{"compound": "ScAgTiS4 (scandium silver titanium sulfide)", "space_group": "Imma, #74", "system": "antimony dopant on a titanium site (Sb(Ti)), site fraction 1/4", "method": "AM05", "remark": "doubtful", "total spin magnetic moment of the cell [μ_B]": 0.001, "largest single-site spin moment (m_max) [μ_B]": 0.000}
{"compound": "Ti2WNb2C5 (titanium tungsten niobium carbide)", "space_group": "R3m, #160", "system": "neutral carbon vacancy (V(C)) (next to 3 Nb and 3 Ti), 40-atom supercell, referenced to the pure elements", "method": "DFT (PBEsol)", "energy of formation [eV]": 0.7}
{"compound": "Ti4V2Co5Ir intermetallic", "space_group": "Cm, #8", "method": "DFT (PBEsol)", "mass per unit volume [g cm⁻³]": 8.454, "average nearest-neighbour interatomic distance [Å]": 2.508, "cell parameter a [Å]": 13.79, "lattice parameter b [Å]": 4.163, "c [Å]": 5.898, "lattice parameter β (conventional cell) [degrees]": 115.2}
{"compound": "K1 Ni2 P2 Sb2", "space_group": "Immm, #71", "system": "(100) slab, 15.7 Å slab", "method": "DFT (PBEsol)", "N(E) within ~0.2 eV of EF [states/eV per atom]": 0.466}